With r²SCAN, we obtain for Si: the Si(001) surface with 1 B, 2 Cl and 1 H added, structure 7debd7 a net change in energy since the start of -0.15 eV.